Simulation summary

Within Stillinger-Weber (force field), the cadmium mercury zinc sulfide Cd2HgZnS4 [Pm, monoclinic] (Pm-ordered, unlike-pair fraction 46%) is found to have an E_rel (reference: Pm ordering, 62% unlike pairs) of -1.146 meV atom⁻¹.

Within HSE06, Zn4TeSSe2 [Pm, monoclinic] (Pm-ordered, unlike-pair fraction 46%) (remark: doubtful: it includes the strain energy of another functional's geometry) is found to have an E_rel (reference: Pm ordering, 62% unlike pairs) of -4.312 meV atom⁻¹.